Computed values

formula; system; functional; remark; vacuum-level shift upon adsorption (vs. the adsorbate-free surface) [eV]
beta-Si3N4 (10-10) (clean surface); intact adsorbed CO, adsorption density 0.76 nm⁻²; r2SCAN on r2SCAN+rVV10 geometries; a bond of the surface opens; 0.35
hydroxylated monoclinic HfO2(-111), with 2.3 terminal OH, 2.3 bridging OH and 2.3 H2O per nm²; adsorbed product of the step O-H* + ZnEt2 → O-ZnEt* + C2H6, coverage 0.76 per nm²; r2SCAN on r2SCAN+rVV10 geometries; the product may have lower forms; 0.06
fluorinated hexagonal (wurtzite) ZnO(10-10) with a surface F density of 11.9 nm⁻²; intact adsorbed SiMe2(NMe2)2, adsorption density 0.75 nm⁻²; r2SCAN on r2SCAN+rVV10 geometries; "the surface is metastable, as it has a lower form; a bond of the surface opens"; -1.72
amorphous SiO2 with 4.1 F atoms/nm²; intact adsorbed NMe3, adsorption density 0.69 nm⁻²; r2SCAN on r2SCAN+rVV10 geometries; "one small patch, and a learned potential made the glass; the surface is metastable, as it has a lower form"; -1.16